trigonal TiMo₃CN₃ (No. 156), +0.8% biaxial strain in the (0001) plane / PBEsol / theoretical band gap: 0.00 eV
monoclinic LiVSSe (No. 8) / RPBE / theoretical band gap: 0.00 eV